Relaxed structures from a DFT study of the gas-phase oxidative addition Rh(C2H4)(acac) + PH3 → RhH(C2H4)(acac)(PH2); acac: acetylacetonate

They can include metastable forms and fragments. Learned potentials proposed many of the starting structures.

A free molecule (7 C, 14 H, 2 O, 1 P and 1 Rh atoms, singlet), relaxed in ωB97X-D3(BJ):
25
pbc="F F F"
Rh -0.769 0.935 0.027
C -0.564 2.612 1.296
H -0.804 3.549 0.785
H 0.448 2.543 1.708
C -1.582 1.793 1.791
H -2.633 2.08 1.687
H -1.37 1.073 2.588
C 2.153 -1.565 2.014
H 1.531 -1.86 2.873
H 2.757 -2.423 1.69
H 2.817 -0.756 2.355
C 1.257 -1.036 0.919
O 0.546 -0.036 1.254
C 1.271 -1.662 -0.341
H 1.94 -2.514 -0.463
C 0.502 -1.289 -1.458
C 0.64 -2.073 -2.742
H 1.365 -2.894 -2.661
H -0.345 -2.479 -3.018
H 0.948 -1.389 -3.547
O -0.328 -0.326 -1.515
H -1.234 2.034 -1.033
P -2.784 1.39 -1
H -2.615 1.54 -2.404
H -3.147 2.752 -0.806

The reactants' complex (7 C, 14 H, 2 O, 1 P and 1 Rh atoms, singlet), relaxed in ωB97X-D3(BJ):
25
pbc="F F F"
Rh -0.067 1.115 0.379
C -1.781 2.111 1.053
H -1.615 2.749 1.929
H -2.562 1.355 1.182
C -1.448 2.562 -0.236
H -1.972 2.155 -1.108
H -1.016 3.558 -0.387
C -2.095 -2.307 -1.362
H -1.763 -3.316 -1.642
H -2.5 -1.795 -2.248
H -2.91 -2.382 -0.626
C -0.98 -1.468 -0.776
O -1.317 -0.293 -0.445
C 0.305 -2.036 -0.646
H 0.425 -3.067 -0.981
C 1.442 -1.399 -0.126
C 2.746 -2.164 -0.061
H 3.089 -2.196 0.985
H 2.657 -3.188 -0.447
H 3.508 -1.619 -0.638
O 1.509 -0.205 0.315
P 1.267 2.607 1.261
H 1.839 2.358 2.53
H 0.783 3.911 1.512
H 2.457 2.956 0.584
